Computed values

- C4H4BrN2NaO3 (C2/c): r²SCAN+rVV10 carbon 2p occupation number per atom 2.1, VBM-referenced center of mass of the occupied C 2p partial DOS -6.43 eV, oxygen 2p occupation number per atom 4.7, VBM-referenced center of mass of the occupied O 2p partial DOS -3.61 eV, nitrogen 2p occupation number per atom 3.9, VBM-referenced center of mass of the occupied N 2p partial DOS -6.52 eV
- PbBa$_2$F$_8$ (Cm, #8): DFT (r2SCAN) V/N 15.6 Å3/atom